Calculated properties

compound & space group & theory & result & expt. \\
\hline
Cs2Hg6S7 & P42nm & HSE & a-axis lattice constant 14.194 Å; unit-cell edge length c 4.214 Å & a = 13.958, c = 4.159 Å (tetragonal) \\
trigonal Rb$_3$Sb$_2$Br$_9$ & P$\bar{3}$m1 & PBE+D3 & formation enthalpy -1.2 eV atom⁻¹ & - \\